DFT results

[r²SCAN+rVV10] otherwise hydrogen-terminated Si(110) surface, band of the bend of SiH bonded to three Si (4 modes per cell) at the reacting site before the step BH3(g) → BH2* + H* (at two bonded surface atoms (bare Si and bare Si)), cell area 1.3 nm²: harmonic wavenumber of the band's lowest mode = 616 cm-1, harmonic wavenumber of the band's highest mode = 641 cm-1
[r²SCAN+rVV10] Q³ α-cristobalite SiO2(101) surface (4.9 SiOH nm⁻²), band of the antisymmetric C-H stretch of CH3 bonded to O (4 modes per cell) at the reacting site after the step O-H* + Si(nPr)(OMe)3 → O-Si(nPr)(OMe)2* + MeOH, cell area 1.6 nm² (remark: such values missed their lab check in r2SCAN+rVV10; the product may have lower forms): harmonic wavenumber of the band's lowest mode = 3090 cm-1, harmonic wavenumber of the band's highest mode = 3138 cm-1, harmonic wavenumber (as seen by a field normal to the surface) = 3098 cm-1, harmonic wavenumber (as seen by a field parallel to the surface) = 3111 cm-1